DFT results

According to Meep, on r2SCAN, CaBi2O4 (P-1, no. 2) (gap: own, wavelength: 193, period: 100, width: 30, height: 150) has a wire-grid extinction ratio (ER) at λ = 193 nm of 31.9 dB and a transmittance of the wire-grid polariser at a wavelength of 193 nm of 28 %. According to Meep, on r2SCAN with the gap of HSE06, AuI (gold monoiodide) (P4_2/ncm, no. 138) has a wire-grid extinction ratio (ER) at λ = 193 nm of 20.0 dB and a transmittance of the wire-grid polariser at a wavelength of 193 nm of 27 %.